First-principles data

compound	space group	method	result
Sr2P	P-3m1	r2SCAN meta-GGA	ΔH_f -1.01 eV atom⁻¹
PdPtGe2Se2	P21	r2SCAN+rVV10	lowest optical phonon frequency 96 1/cm; highest Γ-point phonon frequency including LO–TO splitting 272 1/cm
CuGaCl4	P-42c	HSE06+D3	theoretical minimum direct band gap 3.91 eV; ρ 3.19 g/cm3; decomposition energy (negative if stable) -42 meV per atom
Mg2Cd	Cmcm	anisotropic Eliashberg theory in PBEsol	anisotropic Eliashberg T_c 0.0 K
ZnSiN2	Pmc21	HSE06 hybrid DFT	ΔH_f -0.82 eV atom⁻¹
LuAg2	I4/mmm	r2SCAN meta-GGA	ΔH_f -0.31 eV atom⁻¹
CaRuB	P4/nmm	DFT (PBEsol)	atomic volume 20.8 Å^3/atom
PdPtTe2	P-3m1	r2SCAN+rVV10	magnetic moment 0.00 μB/atom
HfSeI2	Pnma	r2SCAN+rVV10	electron band mass 0.90 m0
Sr7Mg	P4/mmm	linear response in PBEsol	electron-phonon coupling parameter λ_el-ph 0.26
PrPd2Si2	I4/mmm	r2SCAN meta-GGA	atomic volume 17.9 Å^3/atom
PNCl2	Cmc21	HSE06 hybrid DFT	theoretical band-gap energy 5.84 eV